With r²SCAN, we obtain for AlMgSr (Pnma) an avg. Bader vol. (Sr) of 22.5 Å3, an avg. Bader vol. (Mg) of 12.1 Å3 and an avg. Bader vol. (Al) of 52.0 Å3. Calculations on Ca2Pt6Ge3 (P-62m) with r²SCAN yield an avg. Bader vol. (Ca) of 12.8 Å3, an avg. Bader vol. (Pt) of 21.7 Å3 and an avg. Bader vol. (Ge) of 15.3 Å3. With r²SCAN, we obtain for RbLi2Ga2(BO3)3 (P2/c) an avg. Bader vol. (Rb) of 25.4 Å3, an avg. Bader vol. (Li) of 2.9 Å3, an avg. Bader vol. (Ga) of 8.5 Å3, an avg. Bader vol. (B) of 1.5 Å3 and an avg. Bader vol. (O) of 16.2 Å3. With r²SCAN, we obtain for SrNi2Sn2 (Fddd) an avg. Bader vol. (Sr) of 19.7 Å3, an avg. Bader vol. (Ni) of 17.5 Å3 and an avg. Bader vol. (Sn) of 27.0 Å3. Calculations on SbAsTe3 (Pnma) with r²SCAN+rVV10 yield an avg. Bader vol. (Sb) of 26.8 Å3, an avg. Bader vol. (As) of 21.9 Å3 and an avg. Bader vol. (Te) of 37.4 Å3. Calculations on C15H12AgN3O3S (P-1) with r²SCAN+rVV10 yield an avg. Bader vol. (Ag) of 20.5 Å3, an avg. Bader vol. (C) of 10.2 Å3, an avg. Bader vol. (O) of 15.8 Å3, an avg. Bader vol. (N) of 10.4 Å3, an avg. Bader vol. (H) of 5.8 Å3 and an avg. Bader vol. (S) of 24.6 Å3. With r²SCAN, we obtain for NiW (P21/m) an avg. Bader vol. (W) of 14.7 Å3 and an avg. Bader vol. (Ni) of 11.4 Å3. With r²SCAN, we obtain for PbCu2O2 (C2/c) an avg. Bader vol. (Pb) of 21.9 Å3, an avg. Bader vol. (Cu) of 14.7 Å3 and an avg. Bader vol. (O) of 11.9 Å3. With r²SCAN, we obtain for ZnFe9Si2 (I4/mmm) an avg. Bader vol. (Fe) of 11.2 Å3, an avg. Bader vol. (Zn) of 12.0 Å3 and an avg. Bader vol. (Si) of 12.9 Å3. With r²SCAN, we obtain for CuNi2Ba8 (C2/m) an avg. Bader vol. (Ba) of 49.6 Å3, an avg. Bader vol. (Ni) of 40.5 Å3 and an avg. Bader vol. (Cu) of 48.6 Å3. Calculations on CrY3B7 (Cmcm) with r²SCAN yield an avg. Bader vol. (Y) of 13.7 Å3, an avg. Bader vol. (Cr) of 9.8 Å3 and an avg. Bader vol. (B) of 11.0 Å3. Calculations on Zn8HfSc2 (C2/m) with r²SCAN yield an avg. Bader vol. (Sc) of 11.3 Å3, an avg. Bader vol. (Hf) of 17.1 Å3 and an avg. Bader vol. (Zn) of 17.2 Å3. Calculations on Zn2Ru4FeGe (P4/mmm) with r²SCAN yield an avg. Bader vol. (Fe) of 10.3 Å3, an avg. Bader vol. (Ru) of 15.7 Å3, an avg. Bader vol. (Zn) of 10.2 Å3 and an avg. Bader vol. (Ge) of 12.1 Å3. Calculations on Cr2CuO4H (P-6m2) with r²SCAN+U yield an avg. Bader vol. (Cu) of 14.2 Å3, an avg. Bader vol. (Cr) of 7.7 Å3, an avg. Bader vol. (O) of 11.7 Å3 and an avg. Bader vol. (H) of 1.2 Å3. With r²SCAN, we obtain for Mo5W4Sc (P4/mmm) an avg. Bader vol. (Sc) of 10.9 Å3, an avg. Bader vol. (W) of 16.6 Å3 and an avg. Bader vol. (Mo) of 16.9 Å3. Calculations on PdRb2P2 (Cmcm) with r²SCAN+rVV10 yield an avg. Bader vol. (Rb) of 28.7 Å3, an avg. Bader vol. (Pd) of 21.4 Å3 and an avg. Bader vol. (P) of 31.0 Å3.